Calculated properties

With HSE06, we obtain for Ra3TiS5 in I4/mcm a theoretical band gap of 2.44 eV. With GGA-PBE, we obtain for SnSi7 in I-42m a theoretical band gap of 0.47 eV.